Relaxed structures from a DFT study of Ir on Sn's site in Zn2SnO4 (P4122)

They can include metastable forms and reference structures, such as a clean host or a free molecule. Learned potentials proposed many of the starting structures, and made any amorphous part.

A periodic cell (IrO64Sn15Zn32, charge -1), relaxed in r2SCAN with forces of up to 0.29 eV/Å left:
112
Lattice="6.133 6.133 -8.6148 6.133 -6.133 -8.6148 -6.133 6.133 -8.6148" pbc="T T T"
Zn 4.765 6.137 -23.7
O 6.084 4.57 -23.645
O 4.558 3.205 -21.625
O 4.567 6.076 -21.596
O 7.709 3.206 -21.455
Zn 6.136 4.767 -21.542
O 2.934 4.556 -19.474
Sn 7.558 3.069 -19.384
O 6.193 4.575 -19.442
O 2.899 1.548 -19.315
O 6.192 1.568 -19.347
O 9.054 1.581 -19.304
O 2.927 7.704 -19.304
Zn 4.567 4.548 -18.301
O 1.574 0.064 -17.312
O 7.695 0.067 -17.288
O 1.54 2.941 -17.318
O 7.716 2.935 -17.318
O 1.567 6.19 -17.281
O 1.577 9.059 -17.317
O 4.558 0.066 -17.154
O 10.703 0.066 -17.177
Zn 0.055 1.373 -17.219
Zn 6.078 1.374 -17.246
Sn 9.199 1.435 -17.233
Ir 3.064 1.497 -17.241
O 4.564 6.189 -17.183
Sn 3.066 7.565 -17.233
O 4.59 2.94 -17.143
Zn 1.563 4.548 -16.163
Zn 7.68 4.571 -16.147
O 3.233 1.549 -15.158
O 9.343 1.581 -15.161
O 3.206 7.704 -15.161
Zn 4.711 0.005 -15.118
O -0.058 1.568 -15.118
O 6.083 1.561 -15.127
Sn 4.69 3.048 -15.087
Sn -1.426 3.068 -15.081
Zn -1.382 6.136 -15.076
Zn 4.745 6.116 -15.082
O -0.06 7.697 -15.134
Sn -1.423 9.206 -15.08
O 6.07 -1.568 -15.021
O 9.341 -1.576 -14.998
O -0.062 4.575 -15.022
O 3.196 4.557 -14.993
O 6.067 4.563 -15.017
Zn 1.594 1.559 -14.041
Zn 7.685 1.555 -14.011
Zn 1.558 7.691 -14.003
O 4.552 -2.933 -13.006
O 4.565 -0.063 -12.974
O -1.578 3.206 -13.01
O 4.552 3.204 -13.003
O -1.572 6.079 -12.976
O 4.557 6.075 -12.978
Sn 3.068 -1.432 -12.926
Zn 6.134 -1.367 -12.927
Sn 9.201 -1.435 -12.924
O 1.571 -0.053 -12.875
O 7.707 -0.057 -12.872
Sn 3.065 4.694 -12.928
Zn -0.004 4.766 -12.92
Zn 6.13 4.764 -12.921
O 1.566 6.075 -12.869
O 7.714 -2.927 -12.845
O 1.573 3.204 -12.841
O 7.712 3.2 -12.844
Zn 4.577 1.555 -11.851
Zn -1.558 1.558 -11.846
Zn -1.592 7.692 -11.81
O 2.927 -1.576 -10.854
O -3.197 4.531 -10.86
O 2.924 4.557 -10.853
Sn 7.575 -3.089 -10.758
O 6.199 -1.571 -10.832
Zn 1.382 0.002 -10.774
Zn 7.52 -0.017 -10.767
Sn 1.423 3.073 -10.772
Sn 7.562 3.062 -10.773
O 0.048 4.569 -10.819
O 6.195 4.565 -10.828
Zn 1.367 6.136 -10.766
O 6.18 -4.573 -10.724
O 0.06 1.564 -10.714
O 2.924 1.584 -10.685
O 6.195 1.556 -10.718
Zn 4.585 -1.563 -9.702
Zn -1.585 4.624 -9.666
Zn 4.58 4.588 -9.697
O 1.568 0.06 -8.667
O 1.576 2.931 -8.699
O 4.564 0.059 -8.568
Zn -0.005 1.369 -8.615
Sn 3.067 1.436 -8.618
Zn 6.136 1.369 -8.618
O 4.55 -3.199 -8.532
O -1.578 2.926 -8.533
O 4.557 2.93 -8.537
Zn -4.549 4.623 -7.569
Zn 1.551 4.59 -7.538
O -0.062 1.557 -6.517
O 3.208 1.584 -6.549
Sn -1.43 3.063 -6.462
O 3.205 -1.577 -6.38
O -2.938 4.53 -6.374
Zn 1.556 1.556 -5.383
Sn 3.064 -1.433 -4.308
O 1.566 -0.063 -4.262
Zn -1.554 1.554 -3.224
Zn 1.419 0.007 -2.12

A periodic cell (IrO64Sn15Zn32, charge +1, atomic moments summing to 1.9 μB), relaxed in r2SCAN with forces of up to 0.24 eV/Å left:
112
Lattice="6.133 6.133 -8.6148 6.133 -6.133 -8.6148 -6.133 6.133 -8.6148" pbc="T T T"
Zn 4.743 6.126 -23.693
O 6.079 4.572 -23.649
O 4.562 3.206 -21.624
O 4.563 6.073 -21.595
O 7.71 3.206 -21.451
Zn 6.135 4.763 -21.54
Zn 4.573 7.689 -20.46
O 2.923 4.548 -19.471
Sn 7.569 3.067 -19.381
O 6.192 4.564 -19.436
O 6.189 1.561 -19.297
O 9.061 1.575 -19.3
O 2.924 7.717 -19.302
O 2.958 1.581 -19.244
Zn 4.568 4.595 -18.329
O 1.66 0.101 -17.268
O 7.694 0.052 -17.281
O 1.651 2.909 -17.305
O 7.701 2.921 -17.311
O 1.572 6.192 -17.288
O 1.58 9.075 -17.321
O 4.47 0.103 -17.203
O 10.702 0.052 -17.184
Zn 6.142 1.369 -17.231
Sn 9.198 1.429 -17.233
Ir 3.067 1.466 -17.228
O 4.485 2.911 -17.162
O 4.559 6.192 -17.177
Sn 3.066 7.579 -17.232
Zn 1.566 4.595 -16.137
O 6.048 1.547 -15.163
O -0.058 1.562 -15.166
O 3.174 1.585 -15.218
O 9.337 1.575 -15.165
O 3.208 7.718 -15.163
Zn 4.736 -0.009 -15.06
Sn -1.437 3.068 -15.083
Sn 4.699 3.069 -15.075
Zn -1.377 6.137 -15.08
Zn 4.754 6.139 -15.077
O -0.054 7.697 -15.136
Sn -1.428 9.197 -15.08
O 3.221 -1.554 -14.997
O 6.068 -1.556 -15.034
O 9.342 -1.581 -14.995
O 3.209 4.549 -14.994
O -0.059 4.564 -15.03
O 6.069 4.561 -15.036
Zn 1.533 1.564 -14.001
Zn 7.689 1.556 -14.008
Zn 1.56 7.69 -14.004
O 4.564 -2.924 -13.003
O 4.559 -0.051 -12.978
O -1.578 3.205 -13.013
O 4.548 3.193 -13.019
O -1.572 6.077 -12.97
O 4.567 6.07 -12.975
Sn 3.067 -1.438 -12.92
Zn 6.13 -1.368 -12.924
Sn 9.201 -1.441 -12.931
O 1.571 -0.056 -12.88
O 7.699 -0.063 -12.876
Sn 3.064 4.695 -12.922
Zn -0.003 4.763 -12.924
Zn 6.135 4.765 -12.924
O 1.567 6.074 -12.87
O 7.716 -2.94 -12.832
O 1.571 3.208 -12.84
O 7.7 3.209 -12.847
Zn 4.567 1.559 -11.833
Zn -1.535 7.695 -11.848
O 2.924 -1.576 -10.854
O -3.221 4.576 -10.856
O 2.922 4.551 -10.856
Sn 7.566 -3.065 -10.779
O 6.195 -1.573 -10.813
Zn 1.376 0.004 -10.77
Zn 7.511 0.004 -10.773
Sn 1.426 3.062 -10.768
Sn 7.56 3.066 -10.776
O 0.053 4.571 -10.816
O 6.196 4.576 -10.816
Zn 1.388 6.126 -10.772
O 6.216 -4.584 -10.685
O 0.053 1.563 -10.713
O 2.922 1.576 -10.687
O 6.191 1.564 -10.716
Zn 4.566 -1.553 -9.691
Zn -1.575 4.557 -9.717
Zn 4.568 4.561 -9.696
O 1.569 0.058 -8.671
O 1.573 2.923 -8.701
Zn 6.124 -4.766 -8.616
O 4.563 0.058 -8.565
Zn 0.002 1.368 -8.615
Sn 3.066 1.436 -8.618
Zn 6.13 1.368 -8.618
O 4.565 -3.213 -8.539
O -1.581 2.941 -8.529
O 4.559 2.923 -8.534
Zn 1.565 -1.551 -7.543
Zn -4.56 4.563 -7.523
Zn 1.563 4.561 -7.538
O -0.059 1.565 -6.518
O 3.21 1.576 -6.549
Sn -1.428 3.066 -6.459
O 3.207 -1.576 -6.382
Zn 1.566 1.56 -5.401
Sn 3.065 -1.439 -4.318
O 1.573 -0.051 -4.257
Zn -1.556 1.555 -3.226
Zn 1.395 -0.009 -2.174

A periodic cell (IrO64Sn15Zn32, charge +3, atomic moments summing to 1.9 μB), relaxed in r2SCAN with forces of up to 0.19 eV/Å left:
112
Lattice="6.133 6.133 -8.6148 6.133 -6.133 -8.6148 -6.133 6.133 -8.6148" pbc="T T T"
Zn 4.731 6.123 -23.694
O 6.082 4.575 -23.641
O 4.565 3.197 -21.615
O 4.571 6.067 -21.597
O 7.712 3.209 -21.463
Zn 6.135 4.748 -21.538
Zn 4.572 7.682 -20.46
O 2.929 4.554 -19.463
Sn 7.577 3.069 -19.386
O 6.193 4.567 -19.439
O 6.197 1.561 -19.294
O 9.066 1.569 -19.304
O 2.923 7.731 -19.302
O 2.97 1.581 -19.198
Zn 4.575 4.614 -18.335
O 7.69 0.045 -17.285
O 1.654 2.89 -17.3
O 7.706 2.918 -17.313
O 1.567 6.202 -17.29
O 1.579 9.086 -17.313
O 10.708 0.046 -17.179
O 1.679 0.14 -17.231
O 4.453 0.139 -17.237
Zn 6.172 1.393 -17.233
Sn 9.199 1.418 -17.232
Ir 3.067 1.467 -17.229
O 4.479 2.89 -17.169
O 4.565 6.203 -17.176
Sn 3.065 7.589 -17.234
Zn 1.56 4.613 -16.13
Zn 1.578 10.675 -16.108
O 3.161 1.579 -15.265
O 6.027 1.542 -15.177
O -0.065 1.562 -15.171
O 9.332 1.571 -15.161
O 3.21 7.731 -15.164
Sn -1.445 3.07 -15.079
Sn 4.697 3.084 -15.086
Zn -1.387 6.135 -15.079
Zn 4.748 6.144 -15.074
O -0.052 7.692 -15.142
Sn -1.428 9.195 -15.076
O 6.078 -1.555 -15.031
O 9.346 -1.586 -14.993
O 3.244 -1.524 -15
Zn 4.762 -0.011 -15.029
O -0.059 4.568 -15.025
O 3.205 4.552 -15.001
O 6.069 4.564 -15.043
Zn 7.692 1.549 -14.003
Zn 1.503 1.55 -13.994
Zn 1.56 7.683 -14.004
O 4.569 -2.926 -13.004
O 4.567 -0.053 -12.973
O -1.58 3.21 -13.002
O 4.541 3.182 -13.029
O -1.567 6.075 -12.975
O 4.571 6.064 -12.979
Sn 3.071 -1.433 -12.907
Zn 6.133 -1.383 -12.918
Sn 9.202 -1.443 -12.928
O 1.565 -0.058 -12.875
O 7.692 -0.067 -12.87
Zn -0.006 4.748 -12.925
Sn 3.061 4.689 -12.922
Zn 6.131 4.747 -12.932
O 1.559 6.066 -12.868
O 7.723 -2.949 -12.824
O 1.567 3.195 -12.849
O 7.696 3.208 -12.847
Zn -1.506 7.683 -11.856
Zn 4.567 1.556 -11.827
Zn 4.573 7.679 -11.847
O 2.918 4.546 -10.857
O -3.246 4.61 -10.85
Sn 7.568 -3.044 -10.77
O 2.926 -1.574 -10.847
O 6.196 -1.567 -10.807
Zn 1.388 0.001 -10.771
Zn 7.517 0.012 -10.776
Sn 1.426 3.059 -10.772
Sn 7.55 3.068 -10.771
O 0.05 4.574 -10.823
O 6.187 4.577 -10.819
Zn 1.402 6.121 -10.769
O 6.238 -4.589 -10.674
O 0.051 1.556 -10.708
O 2.919 1.57 -10.687
O 6.189 1.559 -10.703
Zn 4.566 -1.551 -9.688
Zn -1.581 4.54 -9.744
Zn 4.562 4.556 -9.694
O 1.559 0.057 -8.68
O 1.568 2.913 -8.699
Zn 6.093 -4.739 -8.617
O 4.572 0.056 -8.556
Zn 0.004 1.382 -8.617
Sn 3.066 1.426 -8.617
Zn 6.128 1.381 -8.616
O 4.56 -3.215 -8.538
O 4.564 2.914 -8.536
O -1.58 2.953 -8.537
Zn 1.567 -1.55 -7.548
Zn 1.57 4.554 -7.54
O -0.057 1.559 -6.532
O 3.213 1.572 -6.549
Sn -1.417 3.068 -6.463
O 3.206 -1.574 -6.388
Zn 1.566 1.557 -5.407
Sn 3.06 -1.431 -4.328
O 1.563 -0.052 -4.262
Zn 1.367 -0.011 -2.207

A periodic cell (IrO64Sn15Zn32, atomic moments summing to 1 μB), relaxed in r2SCAN with forces of up to 0.27 eV/Å left:
112
Lattice="6.133 6.133 -8.6148 6.133 -6.133 -8.6148 -6.133 6.133 -8.6148" pbc="T T T"
Zn 4.759 6.13 -23.7
O 4.56 3.204 -21.631
O 4.569 6.073 -21.601
O 7.705 3.201 -21.452
Zn 6.137 4.761 -21.543
Zn 4.575 7.687 -20.463
O 2.929 4.553 -19.483
Sn 7.564 3.064 -19.384
O 6.192 4.566 -19.439
O 2.907 1.545 -19.309
O 6.186 1.564 -19.311
O 9.054 1.572 -19.303
O 2.926 7.705 -19.305
Zn 4.564 4.579 -18.323
O 1.625 0.094 -17.297
O 7.698 0.052 -17.285
O 1.623 2.933 -17.318
O 7.709 2.926 -17.316
O 1.572 6.194 -17.286
O 1.581 9.069 -17.323
O 4.511 0.095 -17.173
O 10.701 0.054 -17.185
Zn 0.01 1.368 -17.237
Zn 6.126 1.368 -17.229
Sn 9.199 1.431 -17.236
Ir 3.068 1.487 -17.237
O 4.512 2.932 -17.151
O 4.562 6.193 -17.184
Sn 3.068 7.576 -17.234
Zn 7.689 4.572 -16.152
Zn 1.57 4.582 -16.145
O 3.228 1.545 -15.164
O -0.05 1.565 -15.157
O 6.083 1.562 -15.153
O 9.345 1.572 -15.168
O 3.208 7.705 -15.165
Zn 4.722 0.006 -15.083
Sn -1.429 3.064 -15.085
Sn 4.691 3.05 -15.076
Zn -1.379 6.133 -15.082
Zn 4.75 6.125 -15.082
O -0.056 7.695 -15.138
Sn -1.425 9.198 -15.085
O 3.205 -1.589 -14.989
O 6.063 -1.558 -15.03
O 9.342 -1.582 -15.002
O -0.059 4.567 -15.03
O 3.205 4.554 -14.989
O 6.063 4.557 -15.032
O -0.05 10.702 -15.037
Zn 1.571 1.557 -14.025
Zn 7.693 1.558 -14.01
Zn 1.56 7.689 -14.006
O 4.559 -2.93 -13.008
O 4.563 -0.063 -12.97
O -1.572 3.2 -13.016
O 4.554 3.198 -13.008
O -1.569 6.075 -12.978
O 4.562 6.07 -12.977
Sn 3.065 -1.442 -12.923
Zn 6.133 -1.369 -12.925
Sn 9.204 -1.437 -12.935
O 1.572 -0.059 -12.878
O 7.704 -0.062 -12.879
Sn 3.065 4.693 -12.923
Zn -0.003 4.761 -12.924
Zn 6.133 4.763 -12.925
O 1.566 6.073 -12.87
O 7.714 -2.932 -12.845
O 1.574 3.204 -12.841
O 7.708 3.205 -12.846
Zn 4.572 1.554 -11.841
Zn -1.566 7.691 -11.83
Zn 4.574 7.688 -11.843
O 2.925 -1.58 -10.855
O -3.202 4.544 -10.866
O 2.925 4.551 -10.856
Sn 7.575 -3.085 -10.778
O 6.203 -1.577 -10.82
Zn 1.38 -0.002 -10.774
Zn 7.518 -0.009 -10.773
Sn 1.427 3.064 -10.772
Sn 7.566 3.063 -10.777
O 0.053 4.568 -10.818
O 6.203 4.575 -10.822
Zn 1.377 6.128 -10.771
O 6.184 -4.573 -10.7
O 0.058 1.56 -10.715
O 2.923 1.575 -10.687
O 6.195 1.559 -10.718
Zn 4.576 -1.563 -9.701
Zn -1.576 4.599 -9.691
Zn 4.577 4.568 -9.702
O 1.57 0.056 -8.669
O 1.575 2.924 -8.702
O 4.564 0.055 -8.571
Zn 0.001 1.369 -8.616
Sn 3.068 1.434 -8.62
Zn 6.133 1.369 -8.62
O 4.559 -3.21 -8.538
O -1.578 2.936 -8.532
O 4.559 2.923 -8.539
Zn -4.553 4.597 -7.549
Zn 1.554 4.569 -7.537
O 3.21 1.576 -6.552
O -0.061 1.56 -6.519
Sn -1.432 3.062 -6.462
O 3.209 -1.58 -6.386
Zn 1.563 1.557 -5.395
Sn 3.07 -1.441 -4.319
O 1.571 -0.063 -4.27
Zn 1.411 0.005 -2.157

A periodic cell (IrO64Sn15Zn32, charge +2, atomic moments summing to 2.8 μB), relaxed in r2SCAN with forces of up to 0.50 eV/Å left:
112
Lattice="6.133 6.133 -8.6148 6.133 -6.133 -8.6148 -6.133 6.133 -8.6148" pbc="T T T"
Zn 4.735 6.122 -23.692
O 6.083 4.575 -23.648
O 4.561 3.203 -21.621
O 4.567 6.072 -21.594
O 7.714 3.21 -21.456
Zn 6.137 4.761 -21.538
Zn 4.571 7.687 -20.459
O 2.923 4.539 -19.465
Sn 7.579 3.069 -19.386
O 6.192 4.559 -19.434
O 6.192 1.56 -19.294
O 9.068 1.574 -19.301
O 2.923 7.727 -19.3
O 2.974 1.58 -19.206
Zn 4.572 4.609 -18.335
O 7.694 0.05 -17.28
O 1.657 2.884 -17.3
O 7.702 2.922 -17.312
O 1.574 6.192 -17.292
O 1.582 9.083 -17.318
O 1.668 0.135 -17.236
O 4.463 0.136 -17.231
O 10.703 0.051 -17.184
Zn 6.174 1.39 -17.234
Sn 9.198 1.427 -17.233
Ir 3.064 1.453 -17.234
O 4.475 2.884 -17.165
O 4.558 6.191 -17.173
Sn 3.067 7.582 -17.231
Zn 1.559 4.611 -16.132
Zn 1.576 10.672 -16.115
O 3.158 1.581 -15.262
O 6.026 1.54 -15.17
O -0.061 1.561 -15.171
O 9.33 1.574 -15.164
O 3.209 7.727 -15.164
Sn -1.448 3.07 -15.079
Sn 4.704 3.085 -15.068
Zn -1.377 6.139 -15.082
Zn 4.757 6.145 -15.077
O -0.05 7.695 -15.134
Sn -1.423 9.192 -15.084
O 6.077 -1.559 -15.038
O 9.349 -1.584 -14.994
O 3.244 -1.521 -15.007
Zn 4.765 -0.019 -15.036
O 3.207 4.539 -15.002
O -0.061 4.56 -15.031
O 6.074 4.56 -15.044
Zn 1.504 1.558 -13.983
Zn 7.694 1.551 -13.999
Zn 1.561 7.689 -14.003
O 4.57 -2.925 -13.006
O 4.564 -0.05 -12.977
O -1.583 3.209 -13.008
O 4.54 3.186 -13.024
O -1.576 6.075 -12.969
O 4.57 6.063 -12.978
Sn 3.073 -1.439 -12.916
Zn 6.132 -1.379 -12.921
Sn 9.205 -1.435 -12.933
O 1.576 -0.058 -12.881
O 7.695 -0.069 -12.873
Sn 3.061 4.696 -12.92
Zn -0.005 4.76 -12.925
Zn 6.133 4.753 -12.929
O 1.565 6.071 -12.871
O 7.725 -2.946 -12.825
O 1.571 3.204 -12.844
O 7.695 3.209 -12.844
Zn -1.505 7.69 -11.868
Zn 4.572 7.681 -11.851
Zn 4.564 1.558 -11.825
O 2.927 -1.573 -10.854
O 2.917 4.549 -10.857
Sn 7.56 -3.05 -10.78
O 6.191 -1.574 -10.807
Zn 1.376 0.005 -10.768
Zn 7.507 0.012 -10.774
Sn 1.422 3.059 -10.767
Sn 7.552 3.064 -10.772
O -3.246 4.612 -10.845
O 0.048 4.574 -10.816
O 6.188 4.575 -10.813
Zn 1.396 6.121 -10.773
O 6.238 -4.593 -10.68
O 0.049 1.562 -10.714
O 2.92 1.575 -10.688
O 6.188 1.563 -10.713
Zn 4.559 -1.545 -9.685
Zn -1.58 4.538 -9.736
Zn 4.558 4.553 -9.692
O 1.568 0.061 -8.675
O 1.572 2.919 -8.702
Zn 6.091 -4.744 -8.616
O 4.564 0.059 -8.56
Zn 0.003 1.368 -8.617
Sn 3.067 1.436 -8.617
Zn 6.129 1.369 -8.615
O 4.563 -3.212 -8.538
O 4.561 2.921 -8.534
O -1.582 2.95 -8.533
Zn 1.574 -1.543 -7.551
Zn 1.575 4.551 -7.544
O -0.056 1.564 -6.521
O 3.212 1.575 -6.546
Sn -1.422 3.063 -6.462
O 3.205 -1.573 -6.382
Zn 1.568 1.558 -5.409
Sn 3.06 -1.439 -4.322
O 1.568 -0.051 -4.258
Zn 1.367 -0.018 -2.201

A periodic cell (IrO160Sn39Zn80, charge -1), relaxed in r2SCAN:
280
Lattice="6.133 12.266 -8.6148 6.133 12.266 8.6148 12.266 -6.133 -8.6148" pbc="T T T"
Zn 17.031 6.133 -15.079
O 18.335 7.7 -15.106
O 16.823 3.203 -13.008
O 16.832 6.07 -12.973
O 16.817 9.34 -13.003
Sn 15.334 4.696 -12.925
O 13.833 6.071 -12.871
Zn 18.4 10.888 -12.923
O 13.84 9.334 -12.838
O 19.974 9.335 -12.838
Zn 16.844 7.693 -11.852
O 15.191 4.554 -10.854
O 15.189 10.685 -10.852
Zn 13.643 -0.014 -10.763
Sn 13.699 3.06 -10.772
O 12.326 4.563 -10.824
Zn 13.643 6.131 -10.77
Sn 13.689 9.2 -10.767
Sn 19.832 9.195 -10.773
O 12.314 10.695 -10.817
O 18.457 10.698 -10.819
Zn 19.776 12.263 -10.767
O 12.326 1.562 -10.716
O 15.197 1.58 -10.687
O 12.324 7.692 -10.716
O 15.192 7.712 -10.687
O 18.455 7.697 -10.711
O 18.459 13.832 -10.715
O 21.329 13.843 -10.684
Zn 10.706 4.577 -9.696
Zn 16.838 4.577 -9.697
Zn 16.834 10.713 -9.697
Zn 10.684 10.757 -9.663
O 13.832 0.064 -8.664
O 13.844 2.927 -8.701
O 13.831 6.192 -8.67
O 7.71 9.054 -8.696
O 13.843 9.06 -8.697
O 7.712 12.325 -8.689
O 13.823 12.327 -8.672
O 19.967 12.327 -8.666
O 19.977 15.192 -8.699
Zn 12.332 -4.761 -8.586
O 10.701 0.057 -8.561
Zn 12.269 1.372 -8.614
Sn 15.336 1.431 -8.616
O 10.7 6.188 -8.562
O 16.831 6.192 -8.562
Zn 12.262 7.513 -8.614
Zn 18.4 7.508 -8.613
Sn 9.201 7.569 -8.615
Sn 15.331 7.568 -8.618
O 16.828 12.327 -8.562
Zn 12.204 13.64 -8.626
Zn 18.396 13.641 -8.616
Sn 15.318 13.699 -8.611
Sn 21.47 13.7 -8.615
O 10.689 2.928 -8.531
O 10.691 9.056 -8.53
O 16.821 9.062 -8.534
O 10.687 12.328 -8.531
O 16.821 15.192 -8.534
Zn 7.713 10.751 -7.563
Zn 13.827 -1.578 -7.549
Zn 7.686 4.57 -7.542
Zn 13.821 4.571 -7.544
Zn 13.808 10.716 -7.539
Zn 19.956 10.704 -7.541
Zn 19.959 16.84 -7.543
O 9.34 -4.555 -6.545
Sn 10.837 -3.065 -6.461
Zn 10.889 -0.003 -6.46
O 9.338 1.576 -6.545
O 12.206 1.566 -6.512
O 15.472 1.579 -6.545
Sn 10.832 3.065 -6.461
Zn 10.887 6.131 -6.461
Zn 17.023 6.132 -6.461
O 6.074 7.693 -6.514
O 9.344 7.697 -6.542
O 12.207 7.694 -6.512
O 15.472 7.708 -6.548
O 18.339 7.7 -6.516
Sn 4.71 9.203 -6.465
Sn 10.833 9.2 -6.46
Sn 16.964 9.2 -6.463
Zn 10.835 12.272 -6.496
Zn 17.022 12.265 -6.46
O 9.363 13.814 -6.532
O 12.217 13.825 -6.506
O 15.478 13.84 -6.542
O 18.343 13.832 -6.516
O 21.61 13.845 -6.546
Sn 10.82 15.311 -6.474
Sn 16.966 15.331 -6.465
Zn 17.021 18.396 -6.461
O 9.334 -1.578 -6.376
O 12.206 -1.561 -6.401
O 9.335 4.55 -6.377
O 12.207 4.565 -6.407
O 15.468 4.552 -6.38
O 6.083 10.698 -6.409
O 9.325 10.659 -6.364
O 12.202 10.698 -6.4
O 15.467 10.687 -6.379
O 18.34 10.699 -6.409
O 12.202 16.827 -6.4
O 15.47 16.818 -6.379
O 18.341 16.831 -6.41
O 21.605 16.817 -6.379
Zn 7.689 1.552 -5.384
Zn 13.829 1.55 -5.389
Zn 7.697 7.687 -5.391
Zn 13.828 7.688 -5.389
Zn 7.722 13.817 -5.416
Zn 13.819 13.816 -5.393
Zn 19.963 13.816 -5.39
Zn 19.963 19.953 -5.391
O 10.697 -0.061 -4.357
O 4.554 3.198 -4.386
O 10.689 3.204 -4.39
O 16.82 3.204 -4.392
O 4.566 6.071 -4.364
O 10.699 6.068 -4.358
O 16.827 6.074 -4.367
O 10.689 9.331 -4.386
O 16.817 9.335 -4.396
O 16.837 12.201 -4.361
O 10.689 15.474 -4.387
O 16.825 15.471 -4.393
O 10.698 18.339 -4.357
O 16.832 18.336 -4.36
Zn 6.124 -1.372 -4.298
Sn 9.195 -1.435 -4.307
O 7.697 -0.062 -4.252
Sn 9.195 4.696 -4.307
Sn 15.333 4.698 -4.308
Zn 6.129 4.752 -4.302
Zn 12.265 4.755 -4.306
O 7.698 6.072 -4.254
O 13.831 6.071 -4.255
Sn 9.199 10.829 -4.305
Sn 15.334 10.829 -4.307
Zn 6.139 10.89 -4.313
Zn 12.263 10.9 -4.318
Zn 18.406 10.876 -4.301
O 10.697 12.199 -4.35
O 19.968 12.205 -4.256
Sn 9.198 16.96 -4.311
Zn 12.262 17.013 -4.313
Sn 15.33 16.962 -4.309
Zn 18.399 17.021 -4.309
O 13.831 18.335 -4.254
O 13.832 -0.058 -4.248
O 7.712 3.201 -4.225
O 13.844 3.202 -4.224
O 7.709 9.33 -4.219
O 13.845 9.333 -4.224
O 19.976 9.336 -4.221
O 7.7 12.206 -4.248
O 13.839 12.205 -4.247
O 13.85 15.464 -4.221
O 19.978 15.467 -4.227
Zn 4.536 1.549 -3.185
Zn 10.706 1.557 -3.229
Zn 4.578 7.688 -3.235
Zn 10.711 7.69 -3.233
Zn 16.855 7.689 -3.227
Zn 10.711 13.826 -3.242
Zn 16.845 13.822 -3.237
Zn 10.713 19.958 -3.235
Zn 16.839 19.96 -3.233
Sn 7.557 3.062 -2.152
Sn 13.702 3.065 -2.154
O 2.929 4.562 -2.236
O 6.189 4.567 -2.207
O 9.059 4.553 -2.238
O 12.328 4.565 -2.206
O 15.197 4.554 -2.237
Zn 7.505 6.127 -2.151
Zn 13.648 6.132 -2.152
Sn 7.564 9.195 -2.154
Sn 13.7 9.195 -2.155
O 6.191 10.697 -2.206
O 9.058 10.683 -2.232
O 12.327 10.696 -2.207
O 15.195 10.684 -2.236
O 18.462 10.694 -2.212
Zn 7.51 12.265 -2.157
Zn 13.643 12.262 -2.154
Sn 13.7 15.327 -2.155
O 9.057 16.822 -2.235
O 12.327 16.828 -2.206
O 15.194 16.817 -2.237
Zn 13.642 18.396 -2.154
Sn 13.701 21.465 -2.152
Zn 7.497 -0.005 -2.146
O 2.9 1.548 -2.069
O 6.192 1.561 -2.112
O 9.061 1.577 -2.07
O 6.191 7.696 -2.097
O 9.061 7.706 -2.069
O 12.325 7.694 -2.099
O 15.193 7.707 -2.074
O 18.446 7.691 -2.099
Sn 19.841 9.176 -2.132
O 9.062 13.843 -2.068
O 12.325 13.829 -2.098
O 15.198 13.842 -2.07
O 12.326 19.961 -2.099
O 15.192 19.964 -2.073
Zn 4.562 4.549 -1.062
Zn 10.703 4.573 -1.082
Zn 16.855 4.587 -1.078
Zn 10.707 10.71 -1.083
Zn 16.851 10.702 -1.079
Zn 10.705 16.842 -1.082
O 1.545 2.941 -0.078
O 7.717 2.933 -0.088
O 7.703 6.19 -0.05
O 13.842 6.193 -0.053
O 7.711 9.055 -0.083
O 13.845 9.054 -0.084
O 7.699 12.323 -0.054
O 13.833 12.323 -0.054
O 7.71 15.192 -0.086
O 13.845 15.189 -0.084
O 13.835 18.453 -0.052
Ir 3.065 1.493 0.005
Zn 6.134 7.503 0.003
Zn 12.274 7.505 0.002
Sn 9.203 7.562 -0.001
Sn 15.351 7.567 -0.006
Zn 12.266 13.641 0.001
Sn 9.2 13.698 0
Sn 15.335 13.695 -0.001
Zn 12.271 19.775 0.001
O 4.586 2.939 0.088
O 4.569 6.194 0.051
O 10.704 6.189 0.053
O 16.844 6.194 0.061
O 4.555 9.064 0.083
O 10.69 9.059 0.082
O 16.816 9.07 0.091
O 10.699 12.323 0.055
O 10.687 15.195 0.087
O 10.701 18.457 0.053
O 10.689 21.328 0.081
Zn 7.677 4.565 1.076
Zn 7.688 10.704 1.074
Zn 13.821 10.701 1.071
Zn 4.75 6.118 2.15
O 6.071 7.694 2.101
O 9.342 7.707 2.068
O 12.207 7.696 2.1
O 9.335 13.841 2.069
O 12.207 13.829 2.097
O 3.198 4.562 2.241
Sn 4.702 9.197 2.155
Sn 10.835 9.199 2.152
O 6.073 10.699 2.208
O 9.337 10.682 2.234
O 12.207 10.699 2.208
Zn 10.886 12.265 2.16
Sn 10.83 15.328 2.162
O 9.337 16.819 2.239
O 12.206 16.827 2.209
Zn 10.887 18.395 2.155
Zn 7.693 7.684 3.226
Zn 7.689 13.822 3.241
O 10.689 9.333 4.218
Sn 9.196 10.83 4.307
Zn 6.134 10.899 4.321
O 10.695 12.207 4.254
Sn 9.199 16.956 4.315
O 7.71 9.328 4.387
O 7.699 12.2 4.357
O 6.198 10.697 6.403
O 9.073 10.661 6.368
Zn 7.561 12.273 6.505
